Calculated properties

CuInGaPSe2 (space group Imm2) / r2SCAN+rVV10 / volumetric mass density: 5.31 g/cc / ΔE vs. competing phases: 38 meV atom⁻¹ / cohesive energy of the solid: 3.62 eV/atom
HgS (space group P6_3/mmc, hexagonal) / r2SCAN+D4 / volumetric mass density: 7.58 g/cc / D(EF): 0.012 per eV per atom; vs experimental value: HgS (phase not stated): density = 8.1 g/cm³
P3STi4 (space group P-3m1, trigonal) / r²SCAN / B0: 144 GPa
In8SbAs7 (space group F-43m) / r2SCAN+rVV10, with independent particles / film k at 365 nm: 1.39 / refractive index n of the film at 365 nm: 3.42
CoMnNi2 (space group P4/mmm, tetragonal) / r²SCAN / magnetic moment per atom: 1.72 μB per atom
Cu3K2O12Se4 (space group P-1, triclinic) / r²SCAN / formation energy per atom: -1.01 eV/atom
Gd3InO6 (space group R-3, rhombohedral) / r²SCAN / phonon MFP at 50% of cumulative κL at room temperature from the Boltzmann transport equation with r2SCAN: 116.4 nm / Γ_4ph/Γ_total of heat-carrying phonons at room temperature (r2SCAN, BTE): 2.8 % / increase in κL from natural abundance to isotopically pure at room temperature in r2SCAN: 0.6 %
O6Ta2Y(210) slab (space group Pmc2_1, orthorhombic) / r²SCAN / specific surface energy: 1.09 J/m2
Ca2HfBe2As4 (space group R-3m), temperature: 300 / Boltzmann equation in PET-MAD, on a structure that the potential relaxed and DFT didn't / MLIP-BTE fraction of phonon thermal conductivity arising from intermode tunneling at room temperature: 2.16 % / relative weight of the four-phonon channel in the scattering of phonons that carry heat, from MLIP-based Boltzmann transport at room temperature: 10.8 % / MLIP-BTE mean free path Λ50 at 50% thermal conductivity accumulation at room temperature: 24.0 nm / lattice contribution to the a-axis thermal conductivity at room temperature (MLFF + BTE): 8.76 W/mK / κL along b at room temperature (BTE, MLIP): 8.76 W/mK / MLIP-based BTE lattice thermal conductivity along c at room temperature: 3.05 W/mK
AcGaO3(12-32) slab (space group R-3c, rhombohedral) / r²SCAN / specific surface energy: 1.30 J/m2
CaAu (space group Pm-3m) / r²SCAN / volume per atom: 23.4 A^3/atom
4H-AsGa / HSE06 / n-channel DIBL coefficient: 45 mV/V / μn along the channel: 7110 cm²/Vs / Fröhlich scattering rate of electrons in the channel: 3.4 per ps / SS (nFET): 67 mV per decade
Ba2O6SbSn(210) slab (space group Fm-3m, cubic) / r2SCAN+rVV10 / electron work function: 2.51 eV
MnNbO6Ta (space group P2_12_12, orthorhombic) / r2SCAN+U / formation energy per atom: -2.93 eV/atom
O8Sn3Zr (space group Pmn2_1, orthorhombic) / HSE06 / theoretical band gap: 3.15 eV
dehydroxylated pyrophyllite (Al2O11Si4) / HSE06 / theoretical band gap: 6.13 eV
BaGa2S6Si(110) slab (space group P1, triclinic) / r²SCAN / specific surface energy: 0.46 J/m2
In2S2Se2Sr (space group F222, orthorhombic) / r2SCAN+rVV10 / shear modulus G: 19 GPa / Young's modulus: 48 GPa
Cs2I6Sn (space group Fm-3m, cubic) / HSE06 / theoretical Eg (direct): 0.95 eV
Al3C3Zr (space group P6_3/mmc, hexagonal) / GGA-PBEsol / shear modulus G: 146 GPa / Young's modulus: 350 GPa
Sb3Sc4Sn (space group Pm-3m, cubic) / r2SCAN+rVV10 / magnetic moment per atom: 0.00 μB per atom
Cs2Au3 (space group Immm) / r²SCAN / width of the transparency window above the lowest plasmon: 0.07 eV / hyperbolic bandwidth: 0.52 eV / chroma in the L*a*b* color space: 10 / lightness L*: 48 / CIELAB a*: -2 / CIELAB yellow-blue coordinate b*: -10
InGaAs2 (space group I-42d), temperature: 300, bands: hse06, carriers: holes, doping: 19 / AMSET without the carriers' screening of phonons (r2SCAN's bands fitted to HSE06's, with spin-orbit coupling) / Fröhlich scattering rate for holes in the pristine material at room temperature: 14.7 per ps / AMSET-predicted Seebeck coefficient α at nh = 10¹⁹ cm⁻³ and T = 300 K: 246 uV/K
GeIrTe(100) slab (space group P2_13, cubic) / r2SCAN+rVV10 / electron work function: 4.88 eV
MoO9Te3 (space group R-3, rhombohedral) / r2SCAN+rVV10 / formation energy per atom: -1.43 eV/atom
CaGeSe2(110) slab (space group Pm, monoclinic) / r2SCAN+rVV10 / specific surface energy: 0.43 J/m2
galena (PbS) / r²SCAN / volumetric mass density: 7.45 g/cc / cohesive energy of the solid: 3.55 eV/atom; vs experimental value: density = 7.6 g/cm³ (galena), cohesive energy = 574.2 kJ/mol, or 2.976 eV per atom (standard enthalpy of atomisation at 298 K)
PtGa (space group P63/mmc) / r²SCAN / volumetric mass density: 13.03 g/cc / ΔE vs. competing phases: -74 meV atom⁻¹ / cohesive energy of the solid: 4.95 eV/atom / D(EF): 0.22 per eV per atom
Hg2CdZnBr8 (space group R3m) / r2SCAN+rVV10 / magnetic moment per atom: 0.00 μB per atom
LaO4Ta (space group Pbca, orthorhombic) / r2SCANh / theoretical band gap: 4.13 eV
MoS2Se2W (space group P-6m2, hexagonal) / HSE06+D3 / formation energy per atom: -0.79 eV/atom
BC2ClF12OS (space group P1, triclinic), gap: G0W0 / the Bethe-Salpeter equation (on r2SCAN's bands) / S1 exciton binding energy (BSE): 3.938 eV / energy separation from S1 to the first bright excitonic state: 0.000 meV / energy of the first non-dark singlet exciton relative to the lowest singlet: 0.000 meV / total oscillator strength of the lowest bright exciton: 0.34 per nm³ / oscillator strength of the first bright exciton along its strongest polarization direction: 1.0 per nm³ / exciton singlet–triplet splitting: 1516.0 meV